Within DFT (r2SCAN), TiNbN2 [I41/amd] is found to have a formation energy of -1.53 eV atom⁻¹. Within DFT (r2SCAN), NaOH·3H2O [Pc] is found to have a formation energy of -1.14 eV atom⁻¹. Within DFT-PBE, ordered Na0.25Li0.75Si [Cc] is found to have a formation energy of -0.10 eV atom⁻¹. Within DFT-PBE, Ti4ReOs2Pt [I4/mmm] is found to have a formation energy of -0.67 eV atom⁻¹. W2CoNiSi2 [C2/m] was studied in DFT (r2SCAN), where its formation energy equals -0.37 eV atom⁻¹. Within DFT (r2SCAN), Cs3V2O5F4 [P-1] is found to have a formation energy of -2.69 eV atom⁻¹. Within r2SCAN+rVV10, InSb-I is found to have a formation energy of -0.20 eV atom⁻¹. In the lab, InSb (F-43m) shows a formation enthalpy of -30.5 kJ/mol (298.15 K). PtBr2 [C2/m] was studied in r2SCAN+D4, where its formation energy equals -0.25 eV atom⁻¹. Measurements on PtBr2 (phase not stated) find a formation enthalpy of -82 kJ/mol (298 K). MgAgSn [F-43m] was studied in DFT (r2SCAN), where its formation energy equals -0.15 eV atom⁻¹. Within r2SCAN+U+rVV10, Rb4FeSbCl12 [P4/mmm] is found to have a formation energy of -1.60 eV atom⁻¹. Within r2SCAN+U, TmCrO3 [Pnma] is found to have a formation energy of -3.29 eV atom⁻¹. Sr3Rh2Si3O12 [Ia-3d] was studied in DFT (r2SCAN), where its formation energy equals -2.62 eV atom⁻¹. Within r2SCAN+U, CuCo4O5 [C2/m] is found to have a formation energy of -1.12 eV atom⁻¹. Within r2SCAN+U, Ni6SeO8 [Fm-3m] is found to have a formation energy of -1.01 eV atom⁻¹. Within DFT-PBE, Ni8As [I4/mmm] (treated as non-magnetic) is found to have a formation energy of -0.05 eV atom⁻¹. Within hybrid DFT (HSE06), CuZn2InS4 [Pmn21] is found to have a formation energy of -0.80 eV atom⁻¹.